TiAl3-type Pd3In(213) slab by r2SCAN meta-GGA -> WF 4.60 eV